Within DFT-PBEsol, K2 P1 Rb1 S4 (I-42m, no. 121) is found to have a volume per atom of 31 Å3/atom.
Within r²SCAN+D3(BJ), In2AsP (Cm) is found to have a volume per atom of 27 Å3/atom.
Within DFT (r2SCAN), NaTaF6 (Fm-3m) is found to have a static dielectric constant of 4.
Ag1 Cu1 Ge2 Sr1 (I-4m2, no. 119) was studied in rMS-RPBEl, where its formation energy equals -0.4 eV per atom.
Se6 Sn1 Zr2 (P-3m1, no. 164) was studied in rVV10, where its minimum optical phonon frequency ω$_{min}$ at the Γ point (imaginary modes negative) equals 19.28 cm⁻¹.
SrNbP2O8 (C2/m) was studied in optB86b-vdW (remark: doubtful: a missing or small moment may come from starting with too little spin, or none), where its mean density of states in a window of roughly ±0.4 eV centred on E$_F$ equals 0.468 states/eV per atom.
Within DFT (r2SCAN), Cs2 H6 In1 Na1 (Fm-3m, no. 225) (remark: without LO-TO splitting) is found to have a highest-frequency Γ mode without LO–TO splitting of 1342 cm⁻¹.
Bi4 La4 Ni1 Pt3 (P-43m, no. 215) was studied in DFT (r2SCAN), where its highest Gamma-point phonon wavenumber of the calculated cell equals 151.9 cm⁻¹ and its alloy formation enthalpy from the F-43m parent compounds LaNiBi and LaPtBi equals 7.465 meV atom⁻¹.
Al1 Ga3 N2 Sb2 (P3m1, no. 156) was studied in DFT (r2SCAN), where its computed band gap equals 0.0 eV.
Co1 Ru1 Y4 (I422, no. 97) was studied in hybrid DFT (HSE06), where its mean density of states in a window of roughly ±0.2 eV centred on E$_F$ equals 0.854 states/eV per atom, its elastic stiffness constant C$_{11}$ equals 128.6 GPa, its elastic stiffness constant C$_{12}$ equals 64.10 GPa, its elastic stiffness constant C$_{13}$ equals 31.75 GPa, its elastic stiffness constant C$_{33}$ equals 136.2 GPa and its elastic stiffness constant C$_{44}$ equals -11.86 GPa.
Within DFT (LDA), Ca2MgCrO6 (I4/m) (remark: doubtful: it includes the strain energy of another functional's geometry) is found to have a formation energy of -2.9 eV per atom.
RbK2TlBr4 (P2/m) was studied in TASK, where its computed band gap equals 5.9 eV.
Nb1 Pt1 Ru2 (P4/mmm, no. 123) was studied in WC, where its mean density of states in a window of roughly ±0.2 eV centred on E$_F$ equals 0.773 states/eV per atom and its average band velocity magnitude at E$_F$ equals 4.589 10⁵ m/s.
Within PET-OMat-S (machine-learned potential), Au1 Ge1 Sb1 (P2$_1$3, no. 198) (using the AuSnSb cell parameters) is found to have a minimum optical phonon frequency ω$_{min}$ at the Γ point (imaginary modes negative) of 41.16 cm⁻¹.
CuAu-ordered Ga$_{0.5}$Al$_{0.5}$N was studied in DFT (r2SCAN), where its lattice constant a equals 3.140 angstrom, its cell parameter along the c axis equals 4.425 angstrom, its crystallographic density D$_x$ equals 4.745 g cm⁻³, its avg. NN distance r$_{NN}$ equals 1.906 angstrom and its shortest distance between gallium and a neighbouring atom equals 1.951 angstrom.
Within DFT (LDA), In2ZnZrN4 (Pm) is found to have an average electron effective mass of 0.19 m₀.